{"formula": "Pb4CdS3Se2", "sg": "I4mm", "xc": "GGA-PBEsol", "incompressibility [GPa]": 57}
{"formula": "Bi4STe4Se", "sg": "Cm", "xc": "PET-MAD-S 1.6+D3(BJ) (machine-learned potential)", "incompressibility [GPa]": 30}